formula, case, theory, remark, result
reaction TaCpN* + H* → TaN* + CpH* on N-terminated ε-TaN(10-11), -, r2SCAN+rVV10//rev-vdW-DF2, "the same calculation in rev-vdW-DF2 missed its lab check; the saddle is only one stage's, and another may be higher; DFT didn't follow the whole path", activation barrier with respect to the separately adsorbed reactants 3.06 eV
α-cristobalite SiO2(101) with 2.4 OSiMe3 and 2.4 OH per nm², "N atom (in a molecule with no bond to the surface; bonded to 2 C and Mo; one of 2 alike) of intact adsorbed Mo(NtBu)2(NMe2)2, coverage 0.61 per nm²", HSE06 ΔSCF on r2SCAN+rVV10 geometries, "its lab check passed, but had no case like this; one of several forms of this termination", binding energy Eb of the nitrogen 1s level with respect to the vacuum level of the surface without adsorbates (calibrated to one measured line) 402.28 eV